First-principles data

Na2PbSnF6 (R3) was studied in DFT-PBEsol, where its calculated band gap equals 3.63 eV.
TlYSe₂ (R3m) was studied in r2SCAN+rVV10, where its hole mass in the heaviest direction equals 0.49 mₑ, its holes' distance to the next band at their edge equals 0.88 eV, its electrons' least distance to the next band, among the states near their edge equals 0.67 eV, its holes' least distance to the next band, among the states near their edge equals 0.79 eV, its distance from the electrons' edge to the other spin's equals 0.00 eV and its distance from the holes' edge to the other spin's equals 0.00 eV.